DFT results

crystal & case & theory & remark & result \\
\hline
InN (10$\bar{1}$0) surface, otherwise clean & reaction In(CH3)2* → InCH3* + CH3* (decomposition of an adsorbed fragment; the group's CH3 moves to a surface In atom that is three or more bonds from its site, and its In atom bonds to a surface N atom that is two bonds from its site) at two bonded surface atoms (In-H and N-In(CH3)2), 1.61 nm² supercell & RPBE//r²SCAN+rVV10 & not checked against measurements; the initial surface has a lower form; the surface rearranged as it relaxed & energy of reaction -0.30 eV; reaction energy for forming the product at the most favourable site found -0.96 eV \\
bare amorphous Al2O3 & etch step *AlCl + HCl(g) → *AlCl-Cl + H (on 1 Cl) (HCl splitting its H-Cl bond; once the site has reacted with 1 HCl), at a site with one Al that starts bonded to O at 1.71, O at 1.79, O at 1.82 and Cl at 2.11 Å, 1.11 nm² cell & RPBE//r²SCAN+rVV10 & not checked against measurements; one patch of a glass that a learned potential made; other bonds change too; the product isn't quite the equation's & product energy relative to the separated reactants -0.11 eV \\
amorphous Si3N4 with 4.3 NH2 and 4.3 NH per nm² & etch step (*N)3Si(NH2) + HF(g) + HF(g) → (*N)3SiF + HF(g) + NH3(g) (HF replacing NH2, with a second HF as the proton's relay), at a site where one Si atom starts bonded to N at 1.73, N at 1.73, N at 1.79, N at 1.79 Å, 1.16 nm² cell & HSE06-D3(BJ)//r²SCAN+rVV10 & not checked against measurements; its edge-sharing tetrahedra may be unusually reactive; one patch of a glass that a learned potential made; one site of one small amorphous model; the surface is metastable, as it has a lower form & ΔE$_{rxn}$ (separated reactants → separated products) -0.97 eV; E(adsorbed products) − E(separated reactants) -1.92 eV; E$_{des}$,total (both gaseous products) 0.94 eV \\
HCHO* dissociation to HCO* + H* on CH$_2$CHCH$_2$/Rh(111) with 3.0 CH$_2$CHCH$_2$ species/nm² & supercell area of 1.01 nm² & r²SCAN+rVV10//rev-vdW-DF2 & not checked against measurements; the slab's lower magnetic state isn't used & surface reaction energy ΔE, each adsorbate in its own cell -0.63 eV \\